Computed values

According to PBE+D3(BJ), the titanium tin selenide TiSn3Se8 [P-3m1] (+2% strain along [1-100], no Poisson relaxation) has a mean distance to the closest neighbouring atom of 2.689 Å, a minimum first-shell coordination distance d_min of Ti of 2.608 Å and a distance from titanium to the furthest atom in its first coordination sphere of 2.629 Å.
According to DFT-PBEsol, pyrite-type platinum diphosphide [Pa-3] (-1.5% (001) biaxial strain) has a theoretical electronic band gap of 1.19 eV.
At the MACE-MPA-0 (machine-learned potential) level, the zirconium cobalt silicide ZrCo7Si8 [Pmmm] (remark: doubtful: it relaxed to a cell whose proportions differ from the given one's by over 8%; without LO-TO splitting) shows a top zone-centre optical mode of 458 cm⁻¹.
According to WC, the Fe-Co-Pt compound FeCo2Pt2 [I4/mmm] has a magnetic moment of 1.43 μB per atom.
According to SevenNet-l3i5 (machine-learned potential), the silver mercury gallium sulfide AgHg2GaS4 [Pmn21] has a bulk elastic modulus of 53 GPa.
According to DFT-PBEsol, Al2AsBi [R3m] has a volume per atom of 27.2 Å^3/atom.
At the PET-OMat-S (machine-learned potential) level, the indium aluminum nitride InAlN2 [P3m1] (-3% axial strain in the [0001] direction) shows a volume per atom of 13.0 Å^3/atom.
According to HSE06@PBE, a two-dimensional crystal of MgI2 (magnesium diiodide) (-0.8% in-plane uniaxial strain perpendicular to the shortest lattice vector) has an E_vac − E_VBM of 6.89 eV.